TM run on ScRu4Sn6 (I-42m), (001) surface, 14.6 Å film finished: DOS within ~0.2 eV of E_F = 0.516 states/eV per atom
DFT (r2SCAN) run on K3FeO2 (P41212, #92) finished: max. atomic spin moment m_s = 2.574 μB
DFT (PBEsol) run on Sc8Te7Se5 (Pm) finished: E_form = -1.35 eV per atom
r2SCAN+SOC run on SnGe5 (Pmm2, #25), neutral Ge vacancy (site 7 of 7), supercell size: 24 atoms finished: DOS within ~0.4 eV of E_F = 0.253 states/eV per atom
DFT (PBEsol) run on Y4P3Se (I4/mmm) finished: DOS within ~0.4 eV of E_F = 0.224 states/eV per atom
DFT (LDA) run on LaCo (R-3m) finished: DOS within ~0.4 eV of E_F = 1.577 states/eV per atom
DFT (r2SCAN) run on Ni5Cu7 (P3m1, #156), substitutional Pd impurity at the Cu site (site 1 of 7), doped with 14.3% palladium (remark: doubtful) finished: net spin magnetisation per cell = 3.32 μB
vdW-DF run on CoCrS2Br2 (P21/m, #11), nanosheet, layer number N = 1 finished: IP = 5.74 eV
DFT (r2SCAN) run on BaCoTaO5 (C2/c), neutral Co vacancy, 32-atom cell finished: net spin magnetisation per cell = 15 μB, max. atomic spin moment m_s = 3.072 μB
HISS run on BeGeN2 (Pna21), (100) surface, 7.7 Å film finished: IP = 6.59 eV
optB88-vdW run on ZrTi2N3 (P-3m1, #164), substitutional Bi impurity at the Zr site, 1/8 substitution finished: DOS within ~0.4 eV of E_F = 0.407 states/eV per atom
r2SCAN+D4 run on delafossite CuGaO2 (10-10) (R-3m, #166), 4.3 Å thin film finished: surface energy σ = 2.22 J/m²
DFT (LDA) run on Na2LiScCl6 (R3), neutral Li-on-Sc antisite, 40-atom cell finished: computed largest E_g near the Fermi energy = 1.985 eV, computed ε(lowest unoccupied) − ε(highest occupied) = 1.083 eV
DFT (LDA) run on Ba2CdAsBi (110) (Cmc21, #36), 4.6 Å thin film finished: CBM depth below vacuum = 1.70 eV
r2SCAN+rVV10 run on BaLa2RuO6 (R-3, #148), neutral La vacancy, relative to the pure elements, supercell of 40 atoms (remark: doubtful: it includes the strain energy of another functional's geometry) finished: formation energy E_f = 6.10 eV
hybrid DFT (HSE06) run on Ti2Se3 (10-11) (R-3c, #167), 10.3 Å thin film finished: CBM depth below vacuum = 4.81 eV
hybrid DFT (HSE06) run on RhPtGe (F-43m), neutral Pt vacancy, 24-atom cell, from the pure elements (remark: doubtful: it includes the strain energy of another functional's geometry) finished: formation energy E_f = 2.00 eV
DFT (PBEsol) run on Mg4Rh2SnGe (11-20) (P-6m2, #187), 6.6 Å thin film finished: DOS within ~0.2 eV of E_F = 0.575 states/eV per atom
AM05 run on Na2Ti6O13 (C2/m, #12), substitutional Pb impurity at the Na site, 1/4 substitution (remark: doubtful) finished: net spin magnetisation per cell = 0.309 μB, max. atomic spin moment m_s = 0.054 μB
MACE-MPA-0 (machine-learned potential) run on RbTlS (R3m, #160), neutral antisite Tl on the Rb sublattice, relative to the pure elements, supercell of 36 atoms finished: formation energy E_f = 1.00 eV
rMS-RPBEl run on Al2S2Se (I41md, #109), neutral antisite S on the Se sublattice, relative to the pure elements, supercell of 40 atoms (remark: doubtful: it includes the strain energy of another functional's geometry) finished: formation energy E_f = -0.30 eV
DFT (r2SCAN) run on PdAu2 (10-11) (R-3m, #166), 3.7 Å thin film finished: work function = 5.10 eV
DFT (PBEsol) run on Pb4Se3Te (110) (P4/mmm, #123), 9.3 Å thin film finished: IP = 4.40 eV
DFT (PBEsol) run on Sc2Au3Ag (P4mm, #99) finished: bulk modulus B_0 = 129 GPa
hybrid DFT (HSE06) run on Ta2PdC (R-3m, #166), neutral N at an interstitial site, supercell size: 28 atoms finished: DOS within ~0.4 eV of E_F = 0.406 states/eV per atom
DFT (PBEsol) run on MnCo2Al3 (110) (P4/mmm, #123), 6.0 Å thin film finished: surface energy σ = 2.34 J/m²
hybrid DFT (HSE06) run on Hf3RhCoCuAl3 (P-6, #174), neutral antisite Al on the Hf sublattice, relative to the pure elements, supercell of 27 atoms (remark: doubtful: it includes the strain energy of another functional's geometry) finished: formation energy E_f = 1.07 eV
r2SCAN+SOC run on LaMn2SiN (Cmcm, #63) (remark: not the ground state) finished: DOS within ~0.2 eV of E_F = 0.764 states/eV per atom, max. atomic spin moment m_s = 2.348 μB, largest single-atom μ_orb (magnitude) = 0.016 μB
hybrid DFT (HSE06) run on LaBiAl2O6 (R32, #155), substitutional Pb impurity at the Bi site, 1/4 substitution finished: computed largest E_g near the Fermi energy = 2.701 eV, computed ε(lowest unoccupied) − ε(highest occupied) = 0.917 eV, net spin magnetisation per cell = 1 μB, max. atomic spin moment m_s = 0.239 μB
TASK run on Cd4SeSTe2 (I-4, #82) finished: computed energy gap = 1.94 eV
hybrid DFT (HSE06) run on Zr3Pt2PdZn3 (10-10) (P-62m, #189), 6.2 Å thin film (remark: doubtful: it includes the strain energy of another functional's geometry) finished: surface energy σ = 2.11 J/m²
DFT (r2SCAN) run on Ti3Ta2Nb2Ru7 (Pm), neutral Ru vacancy (site 2 of 7), 28-atom cell finished: DOS within ~0.4 eV of E_F = 0.564 states/eV per atom